Computed values

PBEsol on HSE06 geometries run on wurtzite aluminium nitride, Zr-C pair (Zr_Al–C_N), charge +1, spin 1/2, about C3v symmetry, nucleus: N with 4 Al at 1.89 to 1.90 Å, 2.94 Å from the atom with the most spin, mean of 3 alike finished: isotropic ¹⁴N hfcc = 3.70 MHz, ¹⁴N dipolar HFCC A_dip (A∥ = A_iso + 2A_dip) = 3.38 MHz, Voronoi spin population of the atom = 0.065 electrons